Simulation summary

Task: estimate the HSE06-D3(BJ)//r2SCAN+rVV10 with a ωB97M-V cluster correction result for the etch step (*N)2(*NH)SiBr + HF(g) → (*N)2SiBrF···*NH2 (HF adding across the Si-N back bond (to *NH)) on NH<sub>2</sub>/NH-terminated β-Si<sub>3</sub>N<sub>4</sub>(0001) (6.0 NH<sub>2</sub>/nm², 6.0 NH/nm²) (periodic slab with a lateral area of 1.50 nm²) (remark: r2SCAN+rVV10 missed its lab check on barriers; a higher saddle may lie on the way).
Answer: activation energy E<sub>a</sub> with respect to the adsorbed reactant state 1.56 eV and E(TS) − E(separated reactants) 0.93 eV

Task: estimate the r²SCAN result for Al migration by the vacancy mechanism in WSi2 (I4/mmm) (on Si's site, paired with a vacancy of Si, rich limits set by the pure elements or spontaneous vacancies, ignoring other compounds) (remark: this method missed its lab check; may not be converged with the cell's size; diffusion in real samples may be far faster).
Answer: activation energy of diffusion with equilibrium vacancies, W-rich 2.42 eV and activation energy of diffusion with equilibrium vacancies, Si-rich 2.89 eV

Task: estimate the r2SCAN-D4//ωB97X-D3(BJ) result for the gas-phase dissociative ionization e⁻ + TiCp2Cl2 → TiCp2Cl + Cl⁺ + 2 e⁻ (remark: not checked against measurements).
Answer: thermochemical threshold at 0 K 16.35 eV

Task: estimate the r2SCAN+rVV10 with PBEsol's Born charges and ε∞ result for Al-doped rutile TiO<sub>2</sub> with 2 Al replacing Ti and 1 O vacancy per 8 formula units (most stable configuration found, (101)-oriented film, -1% in-plane biaxial strain, P1 symmetry, axes of the ideal rutile cell, monodomain at 0 K and fixed strain) (remark: this method missed its lab check; undoped rutile TiO2 comes out much too soft).
Answer: lowest principal value of the static dielectric constant κ 27.1, middle principal value of the diagonalised static permittivity tensor 33.3 and maximum principal static relative permittivity 63.9

Q: What does rev-vdW-DF2 give for Ru in place of one Si atom 1.5 Å below the Si-terminated IrSi(011) surface (axes b < a < c) (remark: this method missed its lab check on pure metals; a whole plane shifted sideways, so it may depend on the slab's size)?
A: The substitutional energy of Ru at the Si site (μ_Ru and μ_Si from the pure solids) is 2.76 eV.

Q: What does vdW-DF2 give for SiMe3(OEt) adsorbed on bare θ-TaN(0001), ending in Ta (not dissociated, surface concentration 1.12E14 cm-2) (remark: the surface is metastable, as it has a lower form; at best metastable, as a reacted form is lower in r2SCAN+rVV10)?
A: The shortest adsorbate–surface O–Ta distance is 2.65 Å.

Task: estimate the HSE06 (partly with r2SCAN force constants) + T-matrix and Boltzmann transport result for the P<sub>O</sub> defect in corundum (alumina) (charge 0, 1 unpaired e⁻, defect conc. 1E20/cm³) (remark: the same calculation in r2SCAN missed its lab check; leaves out scattering by the defect's spin or reorientation).
Answer: average phonon-defect scattering rate at 2 THz due to force-constant changes only 1.3 ns⁻¹, average phonon-defect scattering rate at 3 THz due to force-constant changes only 8.0 ns⁻¹, average phonon-defect scattering rate at 4 THz due to force-constant changes only 37 ns⁻¹, average phonon-defect scattering rate at 6 THz due to force-constant changes only 200 ns⁻¹, average phonon-defect scattering rate at 8 THz due to force-constant changes only 180 ns⁻¹ and average phonon-defect scattering rate at 12 THz due to force-constant changes only 190 ns⁻¹

Task: estimate the LAK + Boltzmann transport with a constant mean free path result for AlTi4N3 (P63/mmc) (r2SCAN structure) (remark: not checked against measurements).
Answer: transverse ordinary magnetoresistance Δρ/ρ<sub>0</sub> (three-axis mean, B × mean free path = 100 T·nm) 4.7 %, transverse ordinary magnetoresistance Δρ/ρ<sub>0</sub> (three-axis mean, B × mean free path = 1000 T·nm) 120 %, orbital Δρ/ρ (B ∥ I, three-axis average, Bℓ = 100 T nm) 1.2 % and orbital Δρ/ρ (B ∥ I, three-axis average, Bℓ = 1000 T nm) 21 %

Q: What does ωB97M-V//r2SCAN+rVV10 give for the reaction Ti* + 4 F* + Hacac(g) → Ti vacancy + TiF3(acac)(g) + HF(g) at a top Ti atom (originally bonded to 4 O and 2 F) on fluorinated anatase TiO2(101), with 10.3 F per nm² (1.16 nm² cell) (remark: r2SCAN+rVV10 missed its lab check on which materials etch)?
A: The overall reaction energy, normalized per atom removed is 3.52 eV.

Task: estimate the LAK on r2SCAN geometries result for a Ga atom (bonded to 6 O; 3.31 Å from the defect) at interstitial H (charge -1; as H on metal; nearest metals Ga at 1.6 Å, In at 2.5 Å, In at 2.7 Å, Ga at 3.2 Å and Ga at 3.3 Å) in amorphous In-Ga-Zn oxide (In:Ga:Zn = 3:2:1) (remark: such values missed their lab check; a learned potential made the glass; usually not the lowest form at this charge; includes a lasting rearrangement of the glass).
Answer: ⁷¹Ga quadrupolar coupling constant C_Q 9.8 MHz

Q: What does GGA-PBEsol give for sphalerite-type Ga<sub>0.75</sub>Sc<sub>0.25</sub>N with La occupying 8.33% of the cation sublattice (stress-free, Ga<sub>32</sub>Sc<sub>12</sub>La<sub>4</sub>N<sub>48</sub> SQS supercell, one configuration) (remark: not checked against measurements)?
A: The cell length a is 4.667 Å.

Task: estimate the HSE result for the Ti<sub>i</sub> defect in diamond cubic silicon (charge +1, spin 3/2, about Td symmetry, nucleus: Si with 4 Si at 2.36 Å, 8.06 Å from the atom with the most spin, mean of 24 alike).
Answer: integrated spin magnetization in the atom's Voronoi volume 0.002 electrons